Within r2SCAN+rVV10, pyrrole adsorbed on bare Mo(110) (adsorbed without dissociation, 0.89/nm²) is found to have a minimum C-Mo distance between adsorbate C and surface Mo of 2.20 Å, a minimum N-Mo distance between adsorbate N and surface Mo of 2.21 Å, a largest adsorption-induced change in C-C bond length of 0.110 Å, a largest adsorption-induced change in C-N bond length of 0.100 Å and a largest adsorption-induced change in N-H bond length of 0.012 Å.
Within r2SCAN+rVV10, tBuCOOH adsorbed on bare β-Mo2N(001) (adsorbed without dissociation, 0.69/nm²) (remark: the surface is metastable, as it has a lower form) is found to have a minimum C-Mo distance between adsorbate C and surface Mo of 2.25 Å, a minimum O-Mo distance between adsorbate O and surface Mo of 2.03 Å, a largest adsorption-induced change in C-O bond length of 0.207 Å, a largest adsorption-induced change in C-C bond length of 0.029 Å and a largest adsorption-induced change in C-H bond length of 0.011 Å.